Calculated properties

Q: What does vdW-DF2 give for HfCl4 adsorbed on bare Nb(110) (coverage 0.81 per nm², intact) (remark: partly dissociated, with a bond stretched by over 18%; at best metastable, as a reacted form is lower in r2SCAN+rVV10)?
A: The shortest bond from adsorbate Hf to surface Nb is 2.88 Å.